Computed values

Task: estimate the r2SCAN result for CdHg2MgTe4 in I-4, #82 (remark: without LO-TO splitting).
Answer: highest zone-center phonon 246 cm⁻¹

Task: estimate the MS-B86bl result for ScAl3 in R-3m, #166.
Answer: volume 17 Å³ per atom

Task: estimate the PBEsol result for Ga5AlAs2Sb4 in P3m1, #156.
Answer: volume 27 Å³ per atom

Q: What does vdW-DF-cx give for Zr6AgIn in Pm-3?
A: The formation energy is -0.2 eV per atom.

Task: estimate the LDA result for MgHfAu4Zn2 in P4/mmm, #123.
Answer: formation energy -0.4 eV per atom

Q: What does r2SCAN give for Zr5TaIr2 in P-4m2, #115?
A: The density is 11.04 g/cm³, the mean distance to the nearest neighbour is 2.728 Å, the lattice constant a is 5.368 Å, the lattice constant c is 5.334 Å and the mean distance from the Zr site to its 14 nearest neighbours is 3.115 Å.

Q: What does DD-RSH-CAM give for Te4Sb3AsCl4 in Cm, #8?
A: The calculated smallest direct gap is 1.214 eV.

Task: estimate the r2SCAN result for TiTa2B4 in Immm, #71.
Answer: lattice constant a 3.098 Å, lattice constant b 3.272 Å, lattice constant c 13.93 Å, density 10.65 g/cm³ and mean distance to the nearest neighbour 2.035 Å

Task: estimate the MS1 result for SnPbSeTe in Pmm2, #25.
Answer: volume 32 Å³ per atom

Q: What does HISS give for ordered ZrAl0.5In0.5 in I4/mmm, #139?
A: The density of states within about 0.2 eV of the Fermi level is 0.478 states/eV per atom and the mean Fermi velocity is 6.101 10⁵ m/s.

Q: What does HSE12s give for Ti3NbMoGa3 in P4mm, #99?
A: The volume is 16 Å³ per atom.

Q: What does PET-OMAD-S (machine-learned potential) give for rhombohedral Al4C3 (+1.2% uniaxial strain along [11-20])?
A: The mean lattice thermal conductivity at 300 K is 19.72 W/(m K), the lattice thermal conductivity across the c axis at 300 K is 20.91 W/(m K), the lattice thermal conductivity along the c axis at 300 K is 17.34 W/(m K) and the mean lattice thermal conductivity at 300 K with a single isotope of each element is 19.76 W/(m K).

Task: estimate the HSE06 result for GaAs (+6.75% shear strain between [001] and [110]).
Answer: calculated band gap 0.9 eV
In experiments on unstrained GaAs (F-43m), the band gap is 1.5 eV (0 K).

Task: estimate the rSCAN result for Cu5ZnAl2 in Cmmm, #65 (on the lattice of Ni5ZnAl2).
Answer: density of states within about 0.2 eV of the Fermi level 0.220 states/eV per atom

Q: What does PBEsol give for MgCdSi2SbAs3 in P1?
A: The electron effective mass is 0.11 electron masses.

Q: What does HSE06 give for Fe2Rh6Al3Ga in I4mm, #107?
A: The magnetic moment is 0.8 μB per atom.

Q: What does PBEsol give for MgZn3S2Se2 in P3m1, #156?
A: The volume is 22 Å³ per atom.

Q: What does r2SCAN give for In2Ga2PAs3 in R3m (at 2 GPa)?
A: The change in volume is -2.831 %.

Task: estimate the MACE-MPA-0 (machine-learned potential) result for Ta4Mo3Pt in Pmmm.
Answer: shear modulus (Hill average) 90.09 GPa, Young's modulus (Hill average) 242.3 GPa, highest zone-centre vibration of the computed cell 223.4 cm⁻¹, Poisson's ratio (Hill average) 0.345, longitudinal speed of sound in a polycrystal 5.058 km/s and transverse speed of sound in a polycrystal 2.463 km/s

Task: estimate the rev-vdW-DF2 result for Sc4AsP2Te in Cmmm.
Answer: volume 21 Å³ per atom

Task: estimate the HSE06 result for CdSn3 in I4/mmm (on the lattice of InSn3).
Answer: calculated band gap 0.0 eV

Task: estimate the HSE06 result for YNaSTe in R3m, #160 (on the lattice of YInSTe).
Answer: calculated smallest direct gap 2.337 eV

Q: What does MACE-MPA-0 (machine-learned potential) give for PtCoGeSi in Pmn21, #31?
A: The bulk modulus is 163 GPa.

Q: What does LDA give for Cs2LiYI6 in Fm-3m, #225?
A: The volume is 39 Å³ per atom.